{"formula": "amorphous 67.1ZrO2-17.3HfO2-8.1Sc2O3-7.5Ta2O5 (mol%)", "xc": "r2SCAN+rVV10", "remark": "a learned potential made the glass; this method failed its lab check; its conductivities tend to be low", "κAF at 600 K [W/(m K)]": 1.14}
{"formula": "amorphous 44.6Ta2O5-26.8Bi2O3-21.4TiO2-7.1Nb2O5 (mol%)", "xc": "r2SCAN+rVV10", "remark": "a learned potential made the glass; this method failed its lab check; its conductivities tend to be low", "κAF at 100 K [W/(m K)]": 0.323, "κAF at 150 K [W/(m K)]": 0.438, "κAF at 200 K [W/(m K)]": 0.522, "κAF at 250 K [W/(m K)]": 0.585, "κAF at 400 K [W/(m K)]": 0.689, "κAF at 500 K [W/(m K)]": 0.722}
{"formula": "amorphous Si46N33H21 (density 2.543 g/cm³)", "xc": "r2SCAN+rVV10", "remark": "a learned potential made the glass; this method failed its lab check; its conductivities tend to be low", "κAF at 100 K [W/(m K)]": 0.405, "κAF at 150 K [W/(m K)]": 0.601, "κAF at 200 K [W/(m K)]": 0.740, "κAF at 250 K [W/(m K)]": 0.839, "κAF at 400 K [W/(m K)]": 1.01, "κAF at 500 K [W/(m K)]": 1.06}
{"formula": "amorphous C38H31Si31 at 2.325 g/cm³", "xc": "r2SCAN+rVV10", "remark": "a learned potential made the glass; this method failed its lab check; its conductivities tend to be low", "κAF at 100 K [W/(m K)]": 0.397, "κAF at 150 K [W/(m K)]": 0.622, "κAF at 200 K [W/(m K)]": 0.786, "κAF at 250 K [W/(m K)]": 0.905, "κAF at 400 K [W/(m K)]": 1.11, "κAF at 500 K [W/(m K)]": 1.17}
{"formula": "amorphous As18Se82", "xc": "r2SCAN+rVV10", "remark": "a learned potential made the glass; this method failed its lab check; its conductivities tend to be low", "κAF at 600 K [W/(m K)]": 0.143}
{"formula": "amorphous C55Si27N11H7 (density 2.098 g/cm³)", "xc": "r2SCAN+rVV10", "remark": "a learned potential made the glass; this method failed its lab check; its conductivities tend to be low", "κAF at 600 K [W/(m K)]": 1.14}
{"formula": "amorphous Hf45Y28Al27 oxide", "xc": "r2SCAN+rVV10", "remark": "a learned potential made the glass; this method failed its lab check; its conductivities tend to be low", "κAF at 600 K [W/(m K)]": 1.00}
{"formula": "amorphous 79.5ZnO-20.5Ga2O3 (mol%)", "xc": "r2SCAN+rVV10", "remark": "a learned potential made the glass; this method failed its lab check; its conductivities tend to be low", "κAF at 100 K [W/(m K)]": 0.463, "κAF at 150 K [W/(m K)]": 0.588, "κAF at 200 K [W/(m K)]": 0.669, "κAF at 250 K [W/(m K)]": 0.724, "κAF at 400 K [W/(m K)]": 0.807, "κAF at 500 K [W/(m K)]": 0.832}
{"formula": "amorphous 77Al2O3-12Y2O3-11K2O (mol%)", "xc": "r2SCAN+rVV10", "remark": "a learned potential made the glass; this method failed its lab check; its conductivities tend to be low", "κAF at 600 K [W/(m K)]": 1.28}
{"formula": "amorphous ZrO0.898N0.735", "xc": "r2SCAN+rVV10", "remark": "a learned potential made the glass; this method failed its lab check; its conductivities tend to be low", "κAF at 600 K [W/(m K)]": 1.20}
{"formula": "amorphous Si0.81Al0.19O0.762N0.762", "xc": "r2SCAN+rVV10", "remark": "a learned potential made the glass; this method failed its lab check; its conductivities tend to be low", "κAF at 600 K [W/(m K)]": 1.50}
{"formula": "amorphous Al61La25Zr14 oxide", "xc": "r2SCAN+rVV10", "remark": "a learned potential made the glass; this method failed its lab check; its conductivities tend to be low", "κAF at 100 K [W/(m K)]": 0.409, "κAF at 150 K [W/(m K)]": 0.600, "κAF at 200 K [W/(m K)]": 0.744, "κAF at 250 K [W/(m K)]": 0.849, "κAF at 400 K [W/(m K)]": 1.02, "κAF at 500 K [W/(m K)]": 1.08}